First-principles data

According to r2SCAN+rVV10, RhSbO4 (I41md) has a density of 7.20 g/cm^3, a ΔE vs. competing phases of -43 meV/atom and a cohesive energy of 4.70 eV/atom.
According to r2SCAN+rVV10, RbAgHg2I6 (P1) has a density of 5.72 g/cm^3 and a cohesive energy of 2.01 eV/atom.
According to r2SCAN+rVV10, CuScSiSe4 (I-4) has a density of 4.48 g/cm^3, a ΔE vs. competing phases of 137 meV/atom and a cohesive energy of 4.26 eV/atom.
According to PBE, NiFeOF3 (Amm2) has a density of 4.55 g/cm^3, a ΔE vs. competing phases of 56 meV/atom and a cohesive energy of 4.40 eV/atom.
According to r2SCAN+U+rVV10, MnTi2O4 (I41/a) has a density of 4.41 g/cm^3 and a ΔE vs. competing phases of -3 meV/atom. When MnTi2O4 (spinel, Fd-3m) is measured, the density is 4.37 g/cm³ (pycnometry).
At the r2SCAN+U level, CrRuO4 (I41md) shows a density of 5.86 g/cm^3 and an electronic density of states at the Fermi level N(E_F) of 0.066 per eV per atom.
At the r2SCAN level, LaIn2 (Imma) shows a density of 7.17 g/cm^3, a ΔE vs. competing phases of -18 meV/atom, a cohesive energy of 3.58 eV/atom and an electronic density of states at the Fermi level N(E_F) of 0.43 per eV per atom.
According to r2SCAN+rVV10, TaOI2 (C2/m) has a density of 7.07 g/cm^3 and a cohesive energy of 4.97 eV/atom.
According to r2SCAN+U, Ac2NiVO6 (C2/m) has a density of 8.82 g/cm^3 and a ΔE vs. competing phases of -9 meV/atom.
At the PBE level, Rh2VSi (I4/mmm) shows a density of 8.85 g/cm^3, a cohesive energy of 5.96 eV/atom and an electronic density of states at the Fermi level N(E_F) of 0.72 per eV per atom.
According to r2SCAN, VRuP2 (P-3m1) (spin-restricted) has a density of 6.49 g/cm^3, a cohesive energy of 5.06 eV/atom and an electronic density of states at the Fermi level N(E_F) of 0.84 per eV per atom.
According to PBE, CaEuO2 (R-3m) has a density of 6.10 g/cm^3, a ΔE vs. competing phases of 35 meV/atom, a cohesive energy of 5.36 eV/atom and an electronic density of states at the Fermi level N(E_F) of 0.41 per eV per atom.
At the r2SCAN level, HfNbBe2B2 (P63/mmc) shows a density of 8.12 g/cm^3, a cohesive energy of 6.15 eV/atom and an electronic density of states at the Fermi level N(E_F) of 0.24 per eV per atom.
At the r2SCAN+rVV10 level, tellurium(IV) oxide (TeO2) (Ama2) shows a density of 5.83 g/cm^3, a ΔE vs. competing phases of 44 meV/atom and a cohesive energy of 3.81 eV/atom. Experiment gives TeO2 (P41212) a cohesive energy of 241.8 kcal/mol, or 3.495 eV per atom. Experiment gives TeO2 (tetragonal 422, P41212) a density of 5990 kg/m³.
At the r2SCAN+U level, SrCoSiO5 (P-1) shows a density of 4.61 g/cm^3 and a ΔE vs. competing phases of 118 meV/atom.
According to r2SCAN+D4, 2H-tungsten telluride has a density of 8.56 g/cm^3 and a ΔE vs. competing phases of 60 meV/atom. Measurements on WTe2 (Pmn21) find a density of 9.43 g/cm³.
According to r2SCAN, Li2BeSnS4 (I-4) has a density of 2.84 g/cm^3.
According to r2SCAN, W2Be2C3 (P-6m2) has a density of 11.46 g/cm^3, a ΔE vs. competing phases of 16 meV/atom, a cohesive energy of 6.83 eV/atom and an electronic density of states at the Fermi level N(E_F) of 0.06 per eV per atom.
According to r2SCAN, Ca3Ni5Ga (Imma) has a density of 5.69 g/cm^3, a ΔE vs. competing phases of 13 meV/atom, a cohesive energy of 3.82 eV/atom and an electronic density of states at the Fermi level N(E_F) of 0.38 per eV per atom.
At the r2SCAN+rVV10 level, Tl2Au2SnS4 (P2/c) shows a density of 7.67 g/cm^3 and a cohesive energy of 3.45 eV/atom.
According to r2SCAN+U, NaLa2NiO6 (R-3) has a density of 6.22 g/cm^3, a ΔE vs. competing phases of 110 meV/atom and an electronic density of states at the Fermi level N(E_F) of 0.45 per eV per atom.
At the r2SCAN level, VMnPd2 (I4/mmm) shows a density of 9.10 g/cm^3, a ΔE vs. competing phases of 19 meV/atom, a cohesive energy of 4.41 eV/atom and an electronic density of states at the Fermi level N(E_F) of 0.81 per eV per atom.
At the r2SCAN+rVV10 level, Cs2LiCrI6 (P-3m1) shows a density of 4.73 g/cm^3, a ΔE vs. competing phases of -6 meV/atom and a cohesive energy of 2.84 eV/atom.
According to r2SCAN, FeCr4VS8 (P2/m) has a density of 4.02 g/cm^3, a ΔE vs. competing phases of 32 meV/atom and a cohesive energy of 4.36 eV/atom.